Formula & Symmetry & Case & Functional & Remark & Highest-frequency Γ mode without LO–TO splitting [cm⁻¹] \\
\hline
Si$_3$GeTe$_4$I$_4$ & P1 & (010) plane strained biaxially by -1.5% & r2SCAN+D3(BJ) & without LO-TO splitting & 487 \\
Ag$_5$Cu$_3$ & P4/mmm & - & PET-OMAD-S (machine-learned potential) & without LO-TO splitting & 209 \\
ZnSc$_2$SnN$_4$ & I$\bar{4}$ & - & MACE-MPA-0+D3(BJ) (machine-learned potential) & without LO-TO splitting & 587 \\
MoSiGe & P3$_2$12 & - & DFT (PBEsol) & without LO-TO splitting & 356 \\